Simulation summary

* LaZn2Ga4 (Cmmm): r²SCAN C44 35.3 GPa, C55 16.6 GPa, C66 49.4 GPa
* Ba$_{2}$NiIr (R3m, #160), iridium-193 Mössbauer spectra: r2SCAN+rVV10 Ir Mössbauer shift δ (w.r.t. Ir metal) 2.27 mm/s
* Sr$_{2}$NiN$_{2}$ (I4/mmm, #139): r²SCAN bulk modulus K 77 GPa
* TaS2 (Fmm2): HSE06 size of the largest magnetic moment inside any tantalum atomic sphere 0.36 Bohr magnetons
* La$_{2}$Pd$_{3}$InGa$_{4}$ (P$\bar{4}$m2, #115): r²SCAN Fermi-level DOS projected onto Ga 4p orbitals (per eV per Ga atom) 0.52
* Ni2PdCu6 (P-6m2): r²SCAN crystal density 9.43 g/cm³
* Sr3La3ScSe8 (R-3m): r2SCAN+rVV10 cell volume per atom 30 Å^3/atom
* CsRbSnTe3 (P-1): r²SCAN r2SCAN band gap before spin-orbit correction 1.36 eV
* FrCuFeF$_{6}$ (P1, #1): r2SCAN+U ⟨q$_{Bader}$⟩(Fr) 0.96 e, ⟨q$_{Bader}$⟩(Cu) 1.45 e, ⟨q$_{Bader}$⟩(Fe) 2.14 e, ⟨q$_{Bader}$⟩(F) -0.76 e
* Sc$_{4}$Pt$_{3}$In (P4/mmm, #123): r²SCAN shortest Sc–Pt bond length 2.84 angstrom, shortest Sc–In bond length 2.95 angstrom
* Hf4MnIn3 (P4/mmm): r²SCAN modulus of the Mn atomic spin moment with SO coupling 3.54 Bohr magnetons, spin contribution to the total magnetic moment with SOC 2.04 μB per formula unit
* V$_{2}$Te$_{2}$O$_{9}$ (Fdd2, #43): r²SCAN electron effective mass along the c axis 5.1 mₑ, conduction-band effective mass along a 6.5 mₑ
* FePd$_{2}$Zn (P4/mmm, #123): r²SCAN maximum ρλ over the transport axes 10.7 ×10⁻¹⁶ Ω m², spin polarization of the current 52 %
* KSc(CO$_{3}$)$_{2}$ (R$\bar{3}$, #148): r2SCAN shifted to the HSE06 gap index of refraction at 589 nm for light polarized perpendicular to the c-axis 1.72, c-axis refractive index at 589 nm 1.53
* Ni$_{2}$MnSnO$_{6}$ (R3, #146): HSE06 calculated E$_{gap}$ 2.4 eV
* Cr$_{2}$MnZnN (Amm2, #38): r²SCAN modulus of elasticity in shear 86.2 GPa, Young's modulus 210 GPa, Poisson ratio 0.22, crystal density 6.31 g/cm³, bulk modulus 125 GPa, universal anisotropy index A^U 0.10